DFT results

formula  symmetry  theory  remark  electron-phonon coupling strength λ  transport lambda from the Eliashberg transport spectral function, 2∫α²_trF(ω)/ω dω  ω_log [meV]
purple plague (AuAl2)  Fm-3m, no. 225  r2SCAN meta-GGA  not checked against measurements  0.352  0.328  19.2